Calculated properties

We ran PBEsol on Y2HfN3 (yttrium hafnium nitride) (C2/m) and found that its mean density of states in a window of roughly ±0.4 eV centred on EF is 0.179 states/eV per atom.
We ran PBEsol on intermetallic PtRhCuAl3 (I4/mmm) and found that its mean density of states in a window of roughly ±0.4 eV centred on EF is 0.381 states/eV per atom and its highest Γ-point phonon frequency of the simulation cell is 344.6 1/cm.